Boltzmann equation in PET-MAD, on a structure that the potential relaxed and DFT didn't gives MgZr7O15 (Cc) (temperature: 300) a Tr(κL)/3 at 300 K (BTE, ML interatomic potential) of 2.16 W/(m·K), a BTE-calculated κ_latt in the direction of easiest heat flow at 300 K (ML interatomic potential) of 2.32 W/(m·K), a phonon thermal conductivity κph in the direction where it is lowest, from the Boltzmann equation with an ML potential at 300 K of 1.87 W/(m·K), a highest-to-lowest directional ratio of lattice thermal conductivity κl at 300 K obtained by solving the BTE with a machine learning potential (MLP) of 1.24, a mean lattice contribution to the thermal conductivity at 300 K with all elements monoisotopic (Boltzmann equation, machine-learnt potential) of 2.16 W/(m·K) and a mean relative phonon linewidth at 300 K (BTE, machine-learning potential) of 4.37 %.

Boltzmann equation in PET-MAD, on a structure that the potential relaxed and DFT didn't predicts that BiCuO2 (P21/m) (temperature: 300) has a Tr(κL)/3 at 300 K (BTE, ML interatomic potential) of 4.60 W/(m·K), a BTE-calculated κ_latt in the direction of easiest heat flow at 300 K (ML interatomic potential) of 6.04 W/(m·K), a phonon thermal conductivity κph in the direction where it is lowest, from the Boltzmann equation with an ML potential at 300 K of 3.02 W/(m·K), a highest-to-lowest directional ratio of lattice thermal conductivity κl at 300 K obtained by solving the BTE with a machine learning potential (MLP) of 2.00, a mean lattice contribution to the thermal conductivity at 300 K with all elements monoisotopic (Boltzmann equation, machine-learnt potential) of 4.61 W/(m·K) and a mean relative phonon linewidth at 300 K (BTE, machine-learning potential) of 3.52 %.

Boltzmann equation in PET-OMat, on a structure that the potential relaxed and DFT didn't predicts that BiMnGaO5 (Pbam) (temperature: 300) (remark: without scattering by spins) has a Tr(κL)/3 at 300 K (BTE, ML interatomic potential) of 3.18 W/(m·K), a BTE-calculated κ_latt in the direction of easiest heat flow at 300 K (ML interatomic potential) of 3.35 W/(m·K), a phonon thermal conductivity κph in the direction where it is lowest, from the Boltzmann equation with an ML potential at 300 K of 2.88 W/(m·K), a highest-to-lowest directional ratio of lattice thermal conductivity κl at 300 K obtained by solving the BTE with a machine learning potential (MLP) of 1.17, a mean lattice contribution to the thermal conductivity at 300 K with all elements monoisotopic (Boltzmann equation, machine-learnt potential) of 3.19 W/(m·K) and a lattice thermal conductivity along the a axis at 300 K from the Boltzmann transport equation with a machine learning interatomic potential of 3.35 W/(m·K).

Boltzmann equation in PET-MAD, on a structure that the potential relaxed and DFT didn't predicts that MgS (F-43m) (temperature: 300, grain: 20) has a Tr(κL)/3 at 300 K (BTE, ML interatomic potential) of 47.43 W/(m·K), a BTE-calculated κ_latt in the direction of easiest heat flow at 300 K (ML interatomic potential) of 47.43 W/(m·K), a phonon thermal conductivity κph in the direction where it is lowest, from the Boltzmann equation with an ML potential at 300 K of 47.43 W/(m·K), a highest-to-lowest directional ratio of lattice thermal conductivity κl at 300 K obtained by solving the BTE with a machine learning potential (MLP) of 1.00, a mean lattice contribution to the thermal conductivity at 300 K with all elements monoisotopic (Boltzmann equation, machine-learnt potential) of 50.39 W/(m·K) and a mean relative phonon linewidth at 300 K (BTE, machine-learning potential) of 0.58 %.

Boltzmann equation in PET-MAD, on a structure that the potential relaxed and DFT didn't predicts that Be3WN4 (P-43m) (temperature: 300) has a Tr(κL)/3 at 300 K (BTE, ML interatomic potential) of 57.94 W/(m·K), a BTE-calculated κ_latt in the direction of easiest heat flow at 300 K (ML interatomic potential) of 57.94 W/(m·K), a phonon thermal conductivity κph in the direction where it is lowest, from the Boltzmann equation with an ML potential at 300 K of 57.94 W/(m·K), a highest-to-lowest directional ratio of lattice thermal conductivity κl at 300 K obtained by solving the BTE with a machine learning potential (MLP) of 1.00, a mean lattice contribution to the thermal conductivity at 300 K with all elements monoisotopic (Boltzmann equation, machine-learnt potential) of 59.96 W/(m·K) and a mean relative phonon linewidth at 300 K (BTE, machine-learning potential) of 0.41 %.

Boltzmann equation in PET-MAD, on a structure that the potential relaxed and DFT didn't predicts that CdAlAsTe (Pmm2) (temperature: 300) has a Tr(κL)/3 at 300 K (BTE, ML interatomic potential) of 8.92 W/(m·K), a BTE-calculated κ_latt in the direction of easiest heat flow at 300 K (ML interatomic potential) of 10.47 W/(m·K), a phonon thermal conductivity κph in the direction where it is lowest, from the Boltzmann equation with an ML potential at 300 K of 6.65 W/(m·K), a highest-to-lowest directional ratio of lattice thermal conductivity κl at 300 K obtained by solving the BTE with a machine learning potential (MLP) of 1.57, a mean lattice contribution to the thermal conductivity at 300 K with all elements monoisotopic (Boltzmann equation, machine-learnt potential) of 9.08 W/(m·K) and a mean relative phonon linewidth at 300 K (BTE, machine-learning potential) of 1.19 %.

Boltzmann equation in PET-MAD, on a structure that the potential relaxed and DFT didn't predicts that AgInTeSe (I212121) (temperature: 300) has a Tr(κL)/3 at 300 K (BTE, ML interatomic potential) of 0.95 W/(m·K), a BTE-calculated κ_latt in the direction of easiest heat flow at 300 K (ML interatomic potential) of 1.09 W/(m·K), a phonon thermal conductivity κph in the direction where it is lowest, from the Boltzmann equation with an ML potential at 300 K of 0.89 W/(m·K), a highest-to-lowest directional ratio of lattice thermal conductivity κl at 300 K obtained by solving the BTE with a machine learning potential (MLP) of 1.22, a mean lattice contribution to the thermal conductivity at 300 K with all elements monoisotopic (Boltzmann equation, machine-learnt potential) of 0.96 W/(m·K) and a mean relative phonon linewidth at 300 K (BTE, machine-learning potential) of 5.89 %.

Boltzmann equation in PET-MAD, on a structure that the potential relaxed and DFT didn't gives SiPS (Pnma) (temperature: 300) a Tr(κL)/3 at 300 K (BTE, ML interatomic potential) of 19.96 W/(m·K), a BTE-calculated κ_latt in the direction of easiest heat flow at 300 K (ML interatomic potential) of 43.93 W/(m·K), a phonon thermal conductivity κph in the direction where it is lowest, from the Boltzmann equation with an ML potential at 300 K of 6.31 W/(m·K), a highest-to-lowest directional ratio of lattice thermal conductivity κl at 300 K obtained by solving the BTE with a machine learning potential (MLP) of 6.96, a mean lattice contribution to the thermal conductivity at 300 K with all elements monoisotopic (Boltzmann equation, machine-learnt potential) of 20.35 W/(m·K) and a mean relative phonon linewidth at 300 K (BTE, machine-learning potential) of 0.51 %.

Boltzmann equation in PET-MAD, on a structure that the potential relaxed and DFT didn't gives LaAlTeO6 (P312) (temperature: 300) a Tr(κL)/3 at 300 K (BTE, ML interatomic potential) of 8.40 W/(m·K), a BTE-calculated κ_latt in the direction of easiest heat flow at 300 K (ML interatomic potential) of 8.62 W/(m·K), a phonon thermal conductivity κph in the direction where it is lowest, from the Boltzmann equation with an ML potential at 300 K of 7.96 W/(m·K), a highest-to-lowest directional ratio of lattice thermal conductivity κl at 300 K obtained by solving the BTE with a machine learning potential (MLP) of 1.08, a mean lattice contribution to the thermal conductivity at 300 K with all elements monoisotopic (Boltzmann equation, machine-learnt potential) of 8.45 W/(m·K) and a mean relative phonon linewidth at 300 K (BTE, machine-learning potential) of 1.14 %.

Boltzmann equation in PET-MAD, on a structure that the potential relaxed and DFT didn't gives MgHf3TiTaCo5Sb6 (P3m1) (temperature: 300) a Tr(κL)/3 at 300 K (BTE, ML interatomic potential) of 4.87 W/(m·K), a BTE-calculated κ_latt in the direction of easiest heat flow at 300 K (ML interatomic potential) of 6.39 W/(m·K), a phonon thermal conductivity κph in the direction where it is lowest, from the Boltzmann equation with an ML potential at 300 K of 1.83 W/(m·K), a highest-to-lowest directional ratio of lattice thermal conductivity κl at 300 K obtained by solving the BTE with a machine learning potential (MLP) of 3.49, a mean lattice contribution to the thermal conductivity at 300 K with all elements monoisotopic (Boltzmann equation, machine-learnt potential) of 4.89 W/(m·K) and a mean relative phonon linewidth at 300 K (BTE, machine-learning potential) of 0.83 %.

Boltzmann equation in PET-MAD, on a structure that the potential relaxed and DFT didn't predicts that Cd2GeS4 (Pnma) (temperature: 300) has a Tr(κL)/3 at 300 K (BTE, ML interatomic potential) of 1.13 W/(m·K), a BTE-calculated κ_latt in the direction of easiest heat flow at 300 K (ML interatomic potential) of 1.51 W/(m·K), a phonon thermal conductivity κph in the direction where it is lowest, from the Boltzmann equation with an ML potential at 300 K of 0.79 W/(m·K), a highest-to-lowest directional ratio of lattice thermal conductivity κl at 300 K obtained by solving the BTE with a machine learning potential (MLP) of 1.92, a mean lattice contribution to the thermal conductivity at 300 K with all elements monoisotopic (Boltzmann equation, machine-learnt potential) of 1.14 W/(m·K) and a mean relative phonon linewidth at 300 K (BTE, machine-learning potential) of 4.81 %.

Boltzmann equation in PET-OMat, on a structure that the potential relaxed and DFT didn't gives Fe4As2O9 (Pbam) (temperature: 300) a Tr(κL)/3 at 300 K (BTE, ML interatomic potential) of 4.91 W/(m·K), a phonon thermal conductivity κph in the direction where it is lowest, from the Boltzmann equation with an ML potential at 300 K of 3.93 W/(m·K), a mean lattice contribution to the thermal conductivity at 300 K with all elements monoisotopic (Boltzmann equation, machine-learnt potential) of 4.91 W/(m·K), a mean relative phonon linewidth at 300 K (BTE, machine-learning potential) of 2.10 %, a wave-like tunneling fraction of κL at 300 K from the Boltzmann transport equation with a machine learning potential of 11.00 % and a τ_4ph⁻¹/τ_tot⁻¹ for heat-carrying phonons at T = 300 K (machine-learned potential, Boltzmann equation) of 6.0 %.

Boltzmann equation in PET-MAD, on a structure that the potential relaxed and DFT didn't predicts that SrHfGeO5 (C2/c) (temperature: 300) has a Tr(κL)/3 at 300 K (BTE, ML interatomic potential) of 2.79 W/(m·K), a BTE-calculated κ_latt in the direction of easiest heat flow at 300 K (ML interatomic potential) of 3.41 W/(m·K), a phonon thermal conductivity κph in the direction where it is lowest, from the Boltzmann equation with an ML potential at 300 K of 1.99 W/(m·K), a highest-to-lowest directional ratio of lattice thermal conductivity κl at 300 K obtained by solving the BTE with a machine learning potential (MLP) of 1.72, a mean lattice contribution to the thermal conductivity at 300 K with all elements monoisotopic (Boltzmann equation, machine-learnt potential) of 2.80 W/(m·K) and a mean relative phonon linewidth at 300 K (BTE, machine-learning potential) of 3.11 %.

Boltzmann equation in PET-MAD, on a structure that the potential relaxed and DFT didn't gives BeGa2Se4 (I-4) (temperature: 300) a Tr(κL)/3 at 300 K (BTE, ML interatomic potential) of 11.34 W/(m·K), a BTE-calculated κ_latt in the direction of easiest heat flow at 300 K (ML interatomic potential) of 12.41 W/(m·K), a phonon thermal conductivity κph in the direction where it is lowest, from the Boltzmann equation with an ML potential at 300 K of 10.81 W/(m·K), a highest-to-lowest directional ratio of lattice thermal conductivity κl at 300 K obtained by solving the BTE with a machine learning potential (MLP) of 1.15, a mean lattice contribution to the thermal conductivity at 300 K with all elements monoisotopic (Boltzmann equation, machine-learnt potential) of 11.84 W/(m·K) and a mean relative phonon linewidth at 300 K (BTE, machine-learning potential) of 0.63 %.

Boltzmann equation in PET-OMat, on a structure that the potential relaxed and DFT didn't predicts that CuHgO2 (C2/m) (temperature: 300, grain: 50) has a Tr(κL)/3 at 300 K (BTE, ML interatomic potential) of 9.55 W/(m·K), a BTE-calculated κ_latt in the direction of easiest heat flow at 300 K (ML interatomic potential) of 17.47 W/(m·K), a phonon thermal conductivity κph in the direction where it is lowest, from the Boltzmann equation with an ML potential at 300 K of 1.50 W/(m·K), a highest-to-lowest directional ratio of lattice thermal conductivity κl at 300 K obtained by solving the BTE with a machine learning potential (MLP) of 11.61, a mean lattice contribution to the thermal conductivity at 300 K with all elements monoisotopic (Boltzmann equation, machine-learnt potential) of 9.64 W/(m·K) and a mean relative phonon linewidth at 300 K (BTE, machine-learning potential) of 2.37 %.

Boltzmann equation in PET-MAD, on a structure that the potential relaxed and DFT didn't gives Nb2SiTe4 (P21/c) (temperature: 300) a Tr(κL)/3 at 300 K (BTE, ML interatomic potential) of 8.50 W/(m·K), a BTE-calculated κ_latt in the direction of easiest heat flow at 300 K (ML interatomic potential) of 12.86 W/(m·K), a phonon thermal conductivity κph in the direction where it is lowest, from the Boltzmann equation with an ML potential at 300 K of 0.83 W/(m·K), a highest-to-lowest directional ratio of lattice thermal conductivity κl at 300 K obtained by solving the BTE with a machine learning potential (MLP) of 15.58, a mean lattice contribution to the thermal conductivity at 300 K with all elements monoisotopic (Boltzmann equation, machine-learnt potential) of 8.61 W/(m·K) and a mean relative phonon linewidth at 300 K (BTE, machine-learning potential) of 1.30 %.